1. amorphous In-Ga-Zn-O (In:Ga:Zn = 2:3:1), O atom (bonded to 1 In and 2 Ga; 2.71 Å from the defect) at an O vacancy holding one H (charge -1; as H on metal; the missing O was bonded to 1 In and 2 Ga; nearest metals Ga at 1.8 Å, Ga at 1.8 Å, In at 2.1 Å, Ga at 3.6 Å and Ga at 3.6 Å): r²SCAN (remark: not checked against measurements; a learned potential made the glass; it may ionize in a larger cell; metals trap two of the electrons, and in HSE06 such forms are almost never as stable as charge +1; without the cell's charged background, about 0.2 eV higher per unit of positive charge; with the core hole its sign may differ) initial-state O 1s core-level binding energy shift relative to the O average in the defect-free film -0.46 eV, initial-state oxygen 1s core-electron binding energy minus that of the same atom without the defect -0.21 eV
2. low-density non-crystalline InGaZnO4 (mass density 4.75 g/cm³), O atom (neighbours Ga at 1.83 Å (which has 4 O), Zn at 2.00 Å (4 O), In at 2.06 Å (5 O)), defect-free quenched configuration #7: r²SCAN (remark: not checked against measurements; a learned potential made the glass) initial-state O 1s core-level binding energy shift relative to the O average in the defect-free film 0.12 eV
3. amorphous In-Ga-Zn oxide (In:Ga:Zn = 1:2:1), O atom (bonded to 1 In and 2 Ga; 2.78 Å from the defect) at interstitial H (charge -1; as H on metal; nearest metals Ga at 1.6 Å, Ga at 2.4 Å, Ga at 2.7 Å, Ga at 2.8 Å and Zn at 3.4 Å): r²SCAN (remark: not checked against measurements; a learned potential made the glass; usually not the lowest form at this charge; without the cell's charged background, about 0.2 eV higher per unit of positive charge; with the core hole its sign may differ) initial-state O 1s core-level binding energy shift relative to the O average in the defect-free film 0.45 eV, initial-state oxygen 1s core-electron binding energy minus that of the same atom without the defect -0.11 eV
4. amorphous In-Ga-Zn-O (In:Ga:Zn = 10:1:1), O atom (bonded to 4 In; 3.02 Å from the defect) at an O vacancy (charge +2; the missing O was bonded to 4 In; nearest metals In at 2.3 Å, In at 2.4 Å, In at 2.4 Å, In at 2.8 Å and In at 3.4 Å): r²SCAN (remark: not checked against measurements; a learned potential made the glass; without the cell's charged background, about 0.2 eV higher per unit of positive charge; with the core hole its sign may differ) initial-state O 1s core-level binding energy shift relative to the O average in the defect-free film 0.51 eV, initial-state oxygen 1s core-electron binding energy minus that of the same atom without the defect 0.32 eV
5. amorphous In-Ga-Zn-O (In:Ga:Zn = 4:2:3), O atom (bonded to 1 In, 1 Ga and 1 Zn; to 1 In, 1 Ga and 2 Zn without the defect; 3.20 Å from the defect) at an O vacancy holding one H (charge -1; as H on metal; the missing O was bonded to 1 In, 1 Ga and 2 Zn; nearest metals Zn at 1.6 Å, In at 2.0 Å, In at 2.2 Å, Zn at 2.3 Å and Ga at 3.0 Å): r²SCAN (remark: not checked against measurements; a learned potential made the glass; it may ionize in a larger cell; metals trap two of the electrons, and in HSE06 such forms are almost never as stable as charge +1; without the cell's charged background, about 0.2 eV higher per unit of positive charge; with the core hole its sign may differ) initial-state O 1s core-level binding energy shift relative to the O average in the defect-free film -0.51 eV, initial-state oxygen 1s core-electron binding energy minus that of the same atom without the defect -0.40 eV
6. amorphous In-Ga-Zn-O (In:Ga:Zn = 2:2:1), O atom (bonded to 1 In, 2 Ga and 1 Zn; to 1 In and 2 Ga without the defect; 3.43 Å from the defect) at interstitial H (charge -1; as H on metal; nearest metals Ga at 1.6 Å, In at 2.7 Å, Zn at 2.8 Å, In at 3.1 Å and Ga at 3.5 Å): r²SCAN (remark: not checked against measurements; a learned potential made the glass; usually not the lowest form at this charge; includes a lasting rearrangement of the glass; without the cell's charged background, about 0.2 eV higher per unit of positive charge; with the core hole its sign may differ) initial-state O 1s core-level binding energy shift relative to the O average in the defect-free film -0.26 eV, initial-state oxygen 1s core-electron binding energy minus that of the same atom without the defect -0.35 eV
7. amorphous Ga2O3, O atom (bonded to 3 Ga; 2.90 Å from the defect) at an O vacancy (charge 0; the missing O was bonded to 3 Ga; nearest metals Ga at 1.6 Å, Ga at 1.6 Å, Ga at 1.9 Å, Ga at 3.4 Å and Ga at 3.5 Å): r²SCAN (remark: not checked against measurements; a learned potential made the glass; with the core hole its sign may differ) initial-state O 1s core-level binding energy shift relative to the O average in the defect-free film 0.68 eV, initial-state oxygen 1s core-electron binding energy minus that of the same atom without the defect -0.18 eV
8. amorphous In-Ga-Zn-O (In:Ga:Zn = 2:1:1), O atom (bonded to 1 Ga and 3 Zn; 3.74 Å from the defect) at an O vacancy holding one H (charge -1; as H on metal; the missing O was bonded to 1 In, 1 Ga and 1 Zn; nearest metals Zn at 1.9 Å, In at 2.2 Å, Ga at 2.4 Å, Ga at 3.0 Å and Ga at 3.4 Å): r²SCAN (remark: not checked against measurements; a learned potential made the glass; metals trap two of the electrons, and in HSE06 such forms are almost never as stable as charge +1; includes a lasting rearrangement of the glass; without the cell's charged background, about 0.2 eV higher per unit of positive charge; with the core hole its sign may differ) initial-state O 1s core-level binding energy shift relative to the O average in the defect-free film 0.10 eV, initial-state oxygen 1s core-electron binding energy minus that of the same atom without the defect -0.39 eV